Computed values

- cadmium mercury sulfide (CdHgS2) (No. 115), in the unit cell of CdHgSe2: Stillinger-Weber (force field) lowest optical phonon at the zone centre (negative if imaginary) 98.15 cm⁻¹
- half-Heusler NiTiSi: PET-MAD-S 1.6 (machine-learned potential) lowest optical phonon at the zone centre (negative if imaginary) 313.5 cm⁻¹
- LiFeP (P4/nmm), +1.5% uniaxial strain along [001]: r²SCAN lowest optical phonon at the zone centre (negative if imaginary) 244.4 cm⁻¹
- Ti3ZrSi3Ge (No. 6): PET-OMAD-S (machine-learned potential) lowest optical phonon at the zone centre (negative if imaginary) 139.5 cm⁻¹
- sodium tin molybdenum oxide (Na2SnMoO6) (No. 148): GGA-PBEsol lowest optical phonon at the zone centre (negative if imaginary) 66.93 cm⁻¹
- potassium mercury titanium telluride (K2HgTiTe4) (No. 121): MACE-MPA-0+D3(BJ) (machine-learned potential) lowest optical phonon at the zone centre (negative if imaginary) 24.03 cm⁻¹
- Al5PAs4 (No. 160): GFN1-xTB (tight binding) lowest optical phonon at the zone centre (negative if imaginary) 39.26 cm⁻¹
- Li-Cd compound Li3Cd (No. 225): PBE+D3 lowest optical phonon at the zone centre (negative if imaginary) 182.9 cm⁻¹
- CrNbCSi (No. 123): MACE-MPA-0 (machine-learned potential) lowest optical phonon at the zone centre (negative if imaginary) -177.2 cm⁻¹
- Ga2BAs3 (P3m1), +2% biaxial strain in the (0001) plane, other dimensions held: GGA-PBE lowest optical phonon at the zone centre (negative if imaginary) 56.91 cm⁻¹
- W2Se3S, sheet: GGA-PBEsol lowest optical phonon at the zone centre (negative if imaginary) 103.8 cm⁻¹
- BSb, sheet: LDA lowest optical phonon at the zone centre (negative if imaginary) -177.3 cm⁻¹
- GaAlP2 (P-4m2): GGA-PBEsol lowest optical phonon at the zone centre (negative if imaginary) 89.87 cm⁻¹, mean electronic relative permittivity 9.437, long-wavelength refractive index (mean over directions) 3.072
- sulvanite (VCu3S4): WC lowest optical phonon at the zone centre (negative if imaginary) 88.19 cm⁻¹
- titanium ruthenium oxide (TiRuO4) (No. 113): SevenNet-0 (machine-learned potential) lowest optical phonon at the zone centre (negative if imaginary) 102.5 cm⁻¹
- calcium strontium fluoride (CaSrF4) (No. 166): optB88-vdW lowest optical phonon at the zone centre (negative if imaginary) 115.6 cm⁻¹